initially bare 4H-SiC(11-20) after adsorption of 7.5 H per nm², removal of one surface atom as SiH4(g), 1.07 nm² cell | r²SCAN+rVV10 (remark: not checked against measurements; an upper bound) | removal energy at the easiest site found, with any ligands taken from the surface 7.55 eV
initially unpassivated silicon (111), 2×2 adatom model with rest atoms, after adsorbing 15.6 bromine atoms per nm², removal of one surface atom as SiBr3(g), 1.53 nm² cell | HSE06//r²SCAN+rVV10 (remark: not checked against measurements; a rebuilt layer, which a real surface needn't reach; an upper bound) | removal energy at the easiest site found, with any ligands taken from the surface 1.24 eV
bare Rh(111) following bromine adsorption, 16.1 × 10¹⁴ cm⁻² Br added, removal of one surface atom as RhBr2(g), 0.75 nm² cell | RPBE//r²SCAN+rVV10 (remark: not checked against measurements; a rebuilt layer, which a real surface needn't reach; an upper bound; r2SCAN+rVV10's magnetism here may be an artefact) | removal energy at the easiest site found, with any ligands taken from the surface 1.54 eV
TiO2-ended tetragonal SrTiO3(001) after HCl adsorption at 14.9 per nm² on the bare surface, removal of one surface atom as SrCl2(g), 1.21 nm² cell | RPBE//r²SCAN+rVV10 (remark: not checked against measurements; a rebuilt layer, which a real surface needn't reach; an upper bound) | removal energy at the easiest site found, with any ligands taken from the surface 2.01 eV
Ge(100) 2×1 with both atoms of every dimer bearing one H, and Br in place of 1.6 H per nm², removal of one surface atom as GeBr2(g), 1.28 nm² cell | rev-vdW-DF2//r²SCAN+rVV10 (remark: not checked against measurements; an upper bound) | removal energy at the easiest site found, with any ligands taken from the surface 4.02 eV